Simulation summary

Within rev-vdW-DF2, the band of the C-C stretch of CH bonded to two C and Co (the lower in wavenumber of 2 such; one mode per cell) at the reacting site after the step CoCp(CO)2 → Co(C5H5)(CO)* + CO* on adsorbate-free Ru(0001) (1.0 nm² cell) (remark: not checked against measurements; the product may have lower forms) is found to have an infrared intensity (per cell, field normal to the surface) of 0.4 km/mol.
Within HSE06-D3(BJ)//r²SCAN+rVV10, the etch step SF6(g) → F (on 1 W) + SF5 (on 1 O) (SF6 breaking its S-F bond) on bare monoclinic WO3(001) (1.08 nm² cell) (remark: not checked against measurements; a lower path may exist) is found to have an activation barrier (from the adsorbed state) of 3.04 eV, a transition-state energy (relative to the separated reactants) of 2.64 eV, a reverse barrier of 2.60 eV and an overall barrier (largest rise from any state to a later one) of 3.04 eV.
the reactant complex of the gas-phase ligand exchange Ni(dmap)2 + AlH3 → NiH(dmap) + AlH2(dmap) (singlet; dmap: 1-dimethylamino-2-propoxide) was studied in PW6B95-D3(BJ)//ωB97X-D3(BJ) (remark: not checked against measurements; spin-contaminated), where its enthalpy at 298 K relative to the separated reactants equals -174.7 kJ/mol.
the second transition state in the aqueous cleavage of the Si-O bond of Si(OSiH3)2(OH)-OH (a cluster model of SiO2) by HF with H3PO4 (3 further explicit waters, etchant at 1 mol/L, its parts already together, associative path; at this point: H transfer) was studied in ωB97M-V/SMD//B3LYP-D4, where its Si-O Wiberg bond order (bond to the leaving group) equals 0.60, its intrinsic atomic orbital charge on the central Si equals 1.91 e and its intrinsic atomic orbital charge on the leaving O equals -0.79 e.
Within r²SCAN + T-matrix and Boltzmann transport, a W_{Ga} center in zinc blende gallium arsenide (neutral, 1 unpaired electron) (remark: this method missed its lab check; leaves out scattering by the defect's spin or reorientation; rough, as the forces aren't linear in the displacement; the force constants are rough; sensitive to a small gap between the defect's levels) is found to have a threshold defect concentration (lowering the lattice thermal conductivity at 300 K by 10%) of 1.1e+19 cm⁻³ and a threshold defect concentration (lowering the lattice thermal conductivity at 300 K by 50%) of 1.7e+20 cm⁻³.
The band of the rock of CH3 bonded to N (mixed with the antisymmetric N-C stretch of CH3 bonded to N; the 2nd highest in wavenumber of 3 such; 4 modes per cell) at the reacting site after the step Si-H* + Hf(NMe2)4 → Si-Hf(NMe2)3* + HNMe2 on (0001) face of 4H-SiC with each surface silicon capped by a single hydrogen atom (1.0 nm² cell) was studied in rev-vdW-DF2 (remark: not checked against measurements; the product may have lower forms), where its infrared intensity (per cell, field normal to the surface) equals 8.0 km/mol.
the half-OH, half-H terminated Ge(100)-(2×1) surface (one of each per dimer, every OH on the same side of the row) with F in place of 2.3 OH per nm² (1.28 nm² cell) was studied in HSE06//r²SCAN+rVV10 (remark: r2SCAN+rVV10 missed its lab check on level shifts), where its shift of the vacuum level from the unmodified surface (against the potential deep in the slab) equals 0.78 eV.
Within HISS, an O vacancy near the interface of amorphous ZrO2 on amorphous Al2O3 (1.9 Å into the amorphous Al2O3 from interface 1) (remark: one site in one model; shallow levels aren't counted; includes a wider rearrangement of the stack; a lower structure may be missing) is found to have a stable charge with the Fermi level at the VBM of amorphous ZrO2 of 2 e and a stable charge with the Fermi level at the CBM of amorphous ZrO2 of 0.00 e.
InP (F-43m) with Pb on 3.12% of the In sites (6.1×10²⁰ cm⁻³) (periodic array of neutral dopants, at the undoped r2SCAN+rVV10 lattice, no spin-orbit coupling) was studied in r2SCAN meta-GGA (remark: not checked against measurements; its carriers are neither clearly free nor bound), where its shift of the valence band edge on doping (aligned at the host's cores) equals -0.007 eV, its spectral weight kept by the valence band edge equals 99 %, its share of the valence band edge on Pb equals 0.7 % and its spin splitting of the valence band edge (minority minus majority) equals 0.020 eV.
An O atom (bonded to 1 In and 3 Zn; 3.10 Å from the defect) at an O vacancy holding two H (charge 0; as two H on metals; the missing O was bonded to 2 In and 2 Zn; nearest metals Zn at 2.1 Å, Zn at 2.1 Å, In at 2.2 Å, In at 2.8 Å and Zn at 3.2 Å) in amorphous indium zinc oxide with an atomic In:Zn ratio of 1:5 was studied in LAK on r²SCAN geometries (remark: such values missed their lab check; a learned potential made the glass), where its quadrupole coupling C_Q of ¹⁷O equals 2.02 MHz.
conversion of Hf(N(CH₃)₂)3(NH)* to Hf(N(CH₃)₂)3* + NH* on the Hf/N-terminated (100) facet of HfN was studied in r²SCAN+rVV10//rev-vdW-DF2 (remark: this method puts whole depositions too far uphill), where its reaction energy (each species adsorbed separately) equals 1.89 eV.
SiH2Cl2 adsorbed on Ru/Si-terminated CsCl-type RuSi(110) precovered with 14.4 Si per nm² (0.97 nm² cell) was studied in rev-vdW-DF2, where its Cl-Si bond length within the adsorbate equals 2.06 Å and its Si-H bond length within the adsorbate equals 1.48 Å.